DFT results

Hf3PtS8, point defect Pt_Hf (q = 0) (site 1 of 2) in a sheet, relative to the pure elements, supercell of 36 atoms by DFT (r2SCAN) => E_form 4.2 eV